DFT results

Formula & Symmetry & System & Method & Result \\
\hline
tetragonal MnFeCoPd & #99 & (110) slab, 5.8-Å-thick slab & PBEsol & average nearest-neighbour interatomic distance 2.421 angstrom; extent of the slab's atomic coordinates along the surface normal 4.170 angstrom; separation of the closest pair of atoms 2.280 angstrom \\
tetragonal Cd4SnSe5 & #139 & (100) slab, 8.0-Å-thick slab & r2SCAN & average nearest-neighbour interatomic distance 2.639 angstrom; extent of the slab's atomic coordinates along the surface normal 8.247 angstrom; separation of the closest pair of atoms 2.559 angstrom \\
V5MnFe4 & P4/mmm & (110) surface, 6.0 Å film & PBEsol & average nearest-neighbour interatomic distance 2.378 angstrom; extent of the slab's atomic coordinates along the surface normal 4.127 angstrom; separation of the closest pair of atoms 2.290 angstrom \\
orthorhombic Mg4La2PtCu & #38 & (010) slab, 4.3-Å-thick slab & r2SCAN & average nearest-neighbour interatomic distance 2.643 angstrom; extent of the slab's atomic coordinates along the surface normal 2.671 angstrom; separation of the closest pair of atoms 2.612 angstrom \\
HfZr2Ag & - & (110) film, about 9 Å thick, with Ti for the outermost Zr & PBEsol & average nearest-neighbour interatomic distance 2.873 angstrom; distance between the outermost atomic planes 6.492 angstrom; distance from a substituted site to the nearest host atom in the film 2.827 angstrom \\
trigonal Ce2O2S & #164 & (11-20) slab, 3.9-Å-thick slab & PBEsol & average nearest-neighbour interatomic distance 2.281 angstrom; extent of the slab's atomic coordinates along the surface normal 2.042 angstrom; separation of the closest pair of atoms 2.149 angstrom \\
YCuPb & - & (10-10) film, ca. 8 Å thick, outermost copper exchanged for nickel & PBEsol & average nearest-neighbour interatomic distance 2.698 angstrom; distance between the outermost atomic planes 6.948 angstrom; distance from a substituted site to the nearest host atom in the film 2.588 angstrom \\
monoclinic ordered Hf0.5Ti0.5S2 & #4 & (100) slab, 11.6-Å-thick slab & HSE06 & average nearest-neighbour interatomic distance 2.388 angstrom; extent of the slab's atomic coordinates along the surface normal 10.90 angstrom; separation of the closest pair of atoms 2.216 angstrom \\
Mn2PtNi9 & P-3m1 & (0001) surface, 12.3 Å film & PBEsol & average nearest-neighbour interatomic distance 2.478 angstrom; extent of the slab's atomic coordinates along the surface normal 10.41 angstrom; separation of the closest pair of atoms 2.463 angstrom \\
orthorhombic dimagnesium silicate (Mg2SiO4) & #70 & (001) slab, 5.4-Å-thick slab & HSE06 & average nearest-neighbour interatomic distance 1.747 angstrom; extent of the slab's atomic coordinates along the surface normal 4.170 angstrom; separation of the closest pair of atoms 1.623 angstrom \\
monoclinic CrAlSe3 & #11 & sheet, 2-layer slab & r2SCAN+rVV10 & average nearest-neighbour interatomic distance 2.401 angstrom; distance between the outermost atomic planes 17.32 angstrom; average spacing between neighboring layers 10.09 angstrom \\
tetragonal CuIn2AsSe2 & #119 & (100) slab, 8.4-Å-thick slab & r2SCAN & average nearest-neighbour interatomic distance 2.503 angstrom; extent of the slab's atomic coordinates along the surface normal 7.189 angstrom; separation of the closest pair of atoms 2.352 angstrom \\